DFT results

Q: What does rev-vdW-DF2 give for HCN(ads) → CN(ads) + H(ads) on the Ru(10-11) surface (remark: this method missed its lab check)?
A: The activation energy from the adsorbed reactant is 0.50 eV and the TS energy vs. gas-phase reactant is -1.94 eV.

Task: estimate the rev-vdW-DF2 result for the reaction Mo(CH2CHCH2)Cp(CO)* → Mo(CH2CHCH2)(Cp)* + CO* on Mo(321) (remark: this method missed its lab check; the barrier may be too low, as DFT didn't follow the whole path).
Answer: activation energy from the adsorbed reactant 0.72 eV